harmonic transition-state theory on r2SCAN+rVV10//rev-vdW-DF2 gives the elementary step (CH₃)₃CNH₂* + O* ⟶ CH₃C(CH₂)(CH₃)NH₂* + OH* on O-precovered Ru(0001) at 9.8 O per nm² (1.02 nm² surface supercell) (remark: the same calculation in rev-vdW-DF2 missed its lab check on clean surfaces' barriers; may be too fast, as any rise to the separated fragments isn't counted) a common logarithm of the rate constant of the forward reaction in s⁻¹ per site, at 200 °C and unit coverages of -3.7, a common logarithm of the rate constant of the forward reaction in s⁻¹ per site, at 300 °C and unit coverages of -1.0 and a common logarithm of the rate constant of the forward reaction in s⁻¹ per site, at 400 °C and unit coverages of 1.0.